| formula | space group | theory | remark | formation energy [eV/atom] |
|---|---|---|---|---|
| monostrontium ruthenate | Cmcm, No. 63 | DFT (PBEsol) | doubtful: it includes the strain energy of another functional's geometry | -1.83 |
| Pb8S2Se3Te3 | Pm, No. 6 | DFT (PBE) | - | -0.40 |
| NiAgIn | P3m1, No. 156 | DFT-LDA | - | -0.03 |
| SnPb4SeTe4 | R3m, No. 160 | LAK | doubtful: it includes the strain energy of another functional's geometry | -0.43 |
| In3GaO6 | R32, No. 155 | MACE-MPA-0 (machine-learned potential) | - | -1.77 |
| PdCu3 | Pmmm | PET-OMat-S (machine-learned potential) | - | -0.08 |
| MgLaYO4 | I4mm | TPSS | doubtful: it includes the strain energy of another functional's geometry | -3.23 |
| copper(I) aluminate | P4/mmm, No. 123 | r²SCAN+D3(BJ) | doubtful: it includes the strain energy of another functional's geometry | -1.45 |
| In8P6AsSb | Cm, No. 8 | DFT (PBE) | - | -0.20 |
| SmLa | Pm-3m, No. 221 | DFT (PBEsol) | - | 0.09 |
| VSi3 | Pm-3n, No. 223 | SevenNet-0 (machine-learned potential) | - | -0.12 |
| Ir4GeSi | P-6m2, No. 187 | AM05 | doubtful: it includes the strain energy of another functional's geometry | -0.18 |
| CdZnSc4O8 | F-43m, No. 216 | DFT (PBEsol) | - | -2.95 |
| MoNb2CN2 | P3m1 | DFT (r2SCAN) | - | -0.69 |
| In4PAsSb2 | P3m1 | DFT (PBEsol) | - | -0.09 |
| BaSrHfZrO6 | P4_2/mmc, No. 131 | optB88-vdW | doubtful: it includes the strain energy of another functional's geometry | -3.72 |